First-principles data

SiBr₃Cl adsorbed on the ScSi (010) face terminated by scandium and silicon (c axis shortest, b axis longest)
functional: detailed balance with unit sticking on optB88-vdW//rev-vdW-DF2
remark: the same calculation in rev-vdW-DF2 missed its lab check on binding energies
log10 of the desorption rate constant in s⁻¹ at 200 °C: -19.8
log10 of the desorption rate constant in s⁻¹ at 300 °C: -13.6
log10 of the desorption rate constant in s⁻¹ at 400 °C: -9.3